Simulation summary

one Mn atom on free-standing pristine monolayer 1H-TaS2 was studied in r2SCAN+rVV10 on rev-vdW-DF2 geometries (remark: this method missed its lab check; noisy, as this method makes the sheet falsely magnetic), where its E_sheet + E_free atom − E_sheet+atom at the most stable site equals 3.35 eV and its transition-state energy for penetration relative to the free atom equals 0.55 eV.
Within r2SCAN, a pair of oxygen interstitials in aluminum (Fm-3m) (108-site supercell, O–O distance 2.34 Å, 2 shared host neighbors, each O coordinated by 4 Al) (remark: not checked against measurements) is found to have a binding energy of the complex (positive if association is favoured) of 0.104 eV.
Within rev-vdW-DF2 on r2SCAN+rVV10 geometries, one Mn atom on suspended graphene with a hexa-vacancy comprising one hexagonal ring (remark: the same calculation in r2SCAN+rVV10 missed its lab check) is found to have an E_sheet + E_free atom − E_sheet+atom at the most stable site of 6.74 eV and an energy at the most stable site relative to an adatom on the pristine sheet of -6.54 eV.
Within PBEsol on rescaled r2SCAN geometries, the substitutional Al-P pair (both on Cu sites) in copper (Fm-3m) (108-atom host supercell) (remark: the same calculation in r2SCAN missed its lab check on indium's pairs in Cu and Ag; may not be converged with the k-mesh) is found to have a maximum binding energy among the configurations examined (attraction positive) of -0.007 eV.
lone nickel atom on a free-standing one-layer 1H-WSe2 membrane with a top-side Se vacancy dimer was studied in RPBE on r2SCAN+rVV10 geometries (remark: the same calculation in r2SCAN+rVV10 missed its lab check), where its E_sheet + E_free atom − E_sheet+atom at the most stable site equals 3.77 eV, its transition-state energy for penetration relative to the free atom equals -0.61 eV, its energy at the most stable site relative to an adatom on the pristine sheet equals -1.76 eV and its energy relative to an adatom on the pristine sheet at the transition state for passing through equals 1.40 eV.
Within rev-vdW-DF2 on r2SCAN+rVV10 geometries, Ag adatom on free-standing graphene with a divacancy having 4 edge C atoms substituted by N (remark: the same calculation in r2SCAN+rVV10 missed its lab check) is found to have an E_sheet + E_free atom − E_sheet+atom at the most stable site of 2.10 eV, a transition-state energy for penetration relative to the free atom of -1.95 eV, an energy at the most stable site relative to an adatom on the pristine sheet of -1.94 eV and an energy relative to an adatom on the pristine sheet at the transition state for passing through of -1.78 eV.
one Li atom on suspended graphene with a hexa-vacancy comprising one hexagonal ring was studied in RPBE on r2SCAN+rVV10 geometries (remark: the same calculation in r2SCAN+rVV10 missed its lab check), where its E_sheet + E_free atom − E_sheet+atom at the most stable site equals 3.57 eV and its energy at the most stable site relative to an adatom on the pristine sheet equals -2.54 eV.
lone nickel atom on a free-standing one-layer 1T-PtS2 membrane with one missing S atom in the top face was studied in rev-vdW-DF2 on r2SCAN+rVV10 geometries (remark: the same calculation in r2SCAN+rVV10 missed its lab check), where its E_sheet + E_free atom − E_sheet+atom at the most stable site equals 4.56 eV, its transition-state energy for penetration relative to the free atom equals -2.18 eV, its energy at the most stable site relative to an adatom on the pristine sheet equals -1.39 eV and its energy relative to an adatom on the pristine sheet at the transition state for passing through equals 0.99 eV.
one Zn atom on free-standing monolayer 1H-MoS2 with Nb in place of one Mo was studied in RPBE on r2SCAN+rVV10 geometries (remark: the same calculation in r2SCAN+rVV10 missed its lab check), where its E_sheet + E_free atom − E_sheet+atom at the most stable site equals 0.12 eV, its transition-state energy for penetration relative to the free atom equals 5.41 eV, its energy at the most stable site relative to an adatom on the pristine sheet equals -0.28 eV and its energy relative to an adatom on the pristine sheet at the transition state for passing through equals 5.26 eV.
one Bi atom on free-standing monolayer 1H-MoS2 with O in place of one S of the upper face was studied in RPBE on r2SCAN+rVV10 geometries (remark: the same calculation in r2SCAN+rVV10 missed its lab check), where its E_sheet + E_free atom − E_sheet+atom at the most stable site equals -0.07 eV, its transition-state energy for penetration relative to the free atom equals 7.73 eV, its energy at the most stable site relative to an adatom on the pristine sheet equals 0.02 eV and its energy relative to an adatom on the pristine sheet at the transition state for passing through equals 7.67 eV.
Within r2SCAN+rVV10 on rev-vdW-DF2 geometries, one Pt atom on free-standing monolayer 1H-NbS2 with one S vacancy in the upper face (remark: this method missed its lab check; noisy, as this method makes the sheet falsely magnetic) is found to have an E_sheet + E_free atom − E_sheet+atom at the most stable site of 5.91 eV, a transition-state energy for penetration relative to the free atom of -3.46 eV, an energy at the most stable site relative to an adatom on the pristine sheet of -1.97 eV and an energy relative to an adatom on the pristine sheet at the transition state for passing through of 0.48 eV.
Within HSE06+rVV10 on r2SCAN+rVV10 geometries, lone hafnium atom on a free-standing one-layer 1T-HfS2 membrane with one missing S atom in the top face (remark: the same calculation in r2SCAN+rVV10 missed its lab check; a site away from the opening is lower) is found to have an E_sheet + E_free atom − E_sheet+atom at the most stable site of 5.52 eV and an energy at the most stable site relative to an adatom on the pristine sheet of -0.85 eV.